Calculated properties

amorphous phase of InGaZnO4 (270 K/ps quench), O atom (neighbours Ga at 1.82 Å (which has 4 O), Ga at 1.87 Å (5 O), In at 2.17 Å (6 O)), defect-free quenched model 2 in its rearranged, lower-energy state, convolved with a 1 eV broadening function, energy axis calibrated on the observed ZnO peak by r²SCAN with half a core hole (remark: not checked against measurements; a learned potential made the glass) => absolute height of the 1st of 2 peaks in the oxygen K-edge absorption spectrum 1.33 Mb, O K-edge XAS peak cross-section (peak 2 of 2) 0.54 Mb
amorphous SiO2 with a surface OH density of 4.1 nm⁻², etch step (*O)SiF3 + CH3F(g) → *OCH3 + SiF4(g) (CH3F breaking the last Si-O back bond; once the site has reacted with 2 HF), surface Si with pre-reaction bonds to F of 1.56, 1.57 and 1.57 Å and to O of 1.60 Å, of which the 1.60 Å one breaks, lateral cell area 1.45 nm² by HSE06-D3(BJ)//r²SCAN+rVV10 (remark: one patch of a glass that a learned potential made; one site of one small amorphous model; the surface is metastable, as it has a lower form) => bottom of the slab's unoccupied states relative to vacuum at the end of the step, with any evolved gas removed -1.34 eV